compound, symmetry, case, method, remark, electron effective mass [m_e], measured
2H-Si, -, "+4.5% biaxial strain in (0001), no Poisson relaxation", SCC-DFTB (tight binding), -, 0.04, unstrained Si (phase not stated): electron mass 0.19 m_e (smallest effective mass)
Na₃AsSe₄, "P4̄2₁c, #114", (001) in-plane biaxial strain of +0.75%, PBEsol, -, 0.44, -
rutile (TiO₂), -, -, PBEsol, doubtful, 0.83, "TiO2 (anatase, I41/amd): electron mass 1 m_e (approximate)"
TiZrPb₂O₆, "P4/mmm, #123", -, LDA, doubtful, 0.74, -
W2MoTe2SSe3, -, sheet, PBE, -, 0.54, -
Sn2ZrTiO6, Pmm2, "+3% uniaxial strain along [010], other dimensions held", rev-vdW-DF2, doubtful, 0.55, -
AgBiSCl2, Cmcm, -, PBE+D3(BJ), -, 0.36, -
CdCl₂, "P4₂/mnm, #136", -, WC, -, 0.31, -
Hg₂CdMgTe₄, "Pmm2, #25", -, PBE, doubtful: the gap is so narrow that the bands may be inverted, 0.03, -
MgLu2O4, I4/mmm, -, PBE, -, 0.33, -
Ca₄PSbO, "I4mm, #107", (001) in-plane biaxial strain of +0.8%, PBE, -, 0.27, -
TiSnPb₂O₆, "Pmm2, #25", -, r2SCAN, doubtful, 0.64, -
Li₅Cl₄Br, "I4/mmm, #139", under an applied pressure of 16 GPa, PBEsol, -, 0.39, -
TaPb₂LaO₆, "C2/m, #12", (001) in-plane biaxial strain of -3%, PBEsol, -, 0.37, -
PI₃, "R3̄, #148", under an applied pressure of 4 GPa, r²SCAN+D3(BJ), -, 0.41, -
AlB₃N₄, "Pmm2, #25", -, GLLB-SC, -, 0.84, -
ZrAl₂BaO₆, "P4/mmm, #123", -, LDA, -, 0.61, -
Mo₃WS₄Se₄, "Pm, #6", (001) in-plane biaxial strain of +2%, rev-vdW-DF2, -, 0.64, -
Al₃AsSb₂, "P3m1, #156", "-3% biaxial strain in (101̄0), no Poisson relaxation", PBE, -, 0.13, -
rhombohedral CrBr₃, -, (0001) in-plane biaxial strain of -1.5%, vdW-DF-C09, doubtful, 1.65, -
Al₃B₅N₈, "C2, #5", -, PBE, -, 1.07, -
Y3BiO4Se2, Amm2, "+1% biaxial strain in the (010) plane, other dimensions held", r²SCAN+rVV10, -, 0.93, -
alpha-cristobalite SiO2, P41212, at 3 GPa, PBEsol, -, 0.49, "SiO2 (amorphous): electron mass 0.5 m_e (film, tunnelling effective mass, thermally grown thin oxide, Fowler-Nordheim tunnelling)"
Cd₄Se₃Te, "Cm, #8", shear strain of +3.38% between the [010] and [100] directions, r2SCAN, -, 0.09, -
GeSe₂, "Fdd2, #43", -, r2SCAN, -, 0.32, -
Sn₅MgO₆, "P4mm, #99", -, r²SCAN+D3(BJ), -, 0.37, -
Ga3AlN4, Pm, at 15 GPa, PBEsol+D3, -, 0.24, -
Al₂AsSb, "Pmm2, #25", -, PBE+D3, -, 0.16, -
Ba₃Si₆N₂O₁₂, "P3̄, #147", +1% [11̄00] uniaxial strain, PBEsol, -, 0.47, -
GaIn₃P₄, "P4̄3m, #215", (111) in-plane biaxial strain of +2.4%, PBE, -, 0.04, -
In₂AlScO₆, "R3, #146", -4.5% [0001] uniaxial strain, PBEsol, -, 0.33, -
PbSnSSe, "Pmc2₁, #26", -, LDA, -, 0.19, -